Simulation summary

PBEsol on HSE06 geometries predicts that a C self-interstitial adjacent to H at an interstitial site in 4H-carborundum (4H polytype, charge state 0, S = 1/2, approximately Cs symmetry) has a net spin magnetization summed over all C sites of 0.78 electrons, a net spin magnetization summed over all H sites of 0.01 electrons and a net spin magnetization summed over all Si sites of 0.21 electrons.